Computed values

According to PET-OMAD-S (machine-learned potential), Mg2Zn2Al [P4/mbm] has a ΔHf of 0.0 eV atom⁻¹.